SnMgAg2S4 (I-42m) by DFT-HSE06 -> calculated E_g^dir 1.64 eV